DFT results

| crystal | space group | case | functional | remark | result | observed |
|---|---|---|---|---|---|---|
| CsRbPtC<sub>2</sub> | P3m1 | - | r²SCAN | - | average electron effective mass 0.35 m_0 | - |
| Au5Sn | R32 | -3% biaxial strain in the (0001) plane | PET-OMat-S (machine-learned potential) | - | strain energy E<sub>s</sub> 11.64 meV atom⁻¹; average in-plane normal stress (+ tensile, − compressive) -3.635 GPa | - |
| Rb<sub>2</sub>CoF<sub>4</sub> | I4/mmm | -2% uniaxial strain parallel to [110] | PET-OMat-S (machine-learned potential) | - | strain energy E<sub>s</sub> 1.314 meV atom⁻¹; uniaxial stress (tension positive) -1.219 GPa | - |
| Ge<sub>3</sub>C<sub>2</sub> | I-4m2 | - | r2SCAN+rVV10 | - | average volume per atom 15.1 Å3/atom | - |
| La<sub>4</sub>Ir<sub>3</sub>Zn | Pmm2 | +1.5% uniaxial strain parallel to [100] | PBEsol | - | calculated band gap 0.00 eV | - |
| ordered SnSe<sub>0.25</sub>S<sub>0.75</sub> | P-1 | - | r2SCAN+rVV10 | - | E<sub>form</sub> -0.52 eV/atom | - |
| Na<sub>2</sub>Mn<sub>3</sub>Cl<sub>8</sub> | R-3m | parallel spin alignment | PBEsol+SOC | - | net spin moment 1.15 Bohr magnetons per atom | - |
| CoAu<sub>7</sub> | Fm-3m | - | PBEsol | not the ground state | minimum optical phonon frequency ω<sub>min</sub> at the Γ point (imaginary modes negative) 39.23 1/cm | - |
| Al<sub>4</sub>CO<sub>4</sub> | Cmc2<sub>1</sub> | shear strain of +4.5% between the [010] and [100] directions | r²SCAN | - | strong-absorption onset (α = 10 μm⁻¹) 5.589 eV; spectral reflectance at 589 nm 8.360 %; index of refraction n for 589 nm light 1.813; imaginary part of the refractive index at 589 nm 0.000; index of refraction n for 193 nm light 2.280; imaginary part of the refractive index at 193 nm 0.394 | unstrained Al4CO4 (orthorhombic): refractive index 1.985 (at 589 nm, least principal value) |
| BaPtSi<sub>3</sub> | I4mm | - | rMS-RPBEl | - | mean density of states in a window of roughly ±0.2 eV centred on E<sub>F</sub> 0.332 states/eV per atom | - |
| VMo<sub>2</sub>Se<sub>2</sub>Te<sub>4</sub> | P3m1 | cell parameters taken from HfMo<sub>2</sub>Se<sub>2</sub>Te<sub>4</sub> | rVV10 | - | mean density of states in a window of roughly ±0.2 eV centred on E<sub>F</sub> 0.256 states/eV per atom; spin polarization ratio near the Fermi energy 37.12 %; maximum site-projected spin moment 1.228 μB | - |
| Sr2Cu2O5 | Pbam | -2.4% uniaxial strain along [100] | PET-OMAD-S (machine-learned potential) | - | strain energy E<sub>s</sub> 2.736 meV atom⁻¹; uniaxial stress (tension positive) -3.020 GPa | - |